{"formula": "GaAlPSb", "sg": "P3m1", "case": "neutral P vacancy, 36-atom cell, from the pure elements", "xc": "MACE-MPA-0 (machine-learned potential)", "formation energy E_f [eV]": 2.18}
{"formula": "trigonal InGa3Al2N6", "sg": "P3m1", "case": "neutral H_i, 36-atom supercell, referenced to the pure elements", "xc": "PET-OMat-S (machine-learned potential)", "formation energy E_f [eV]": 1.00}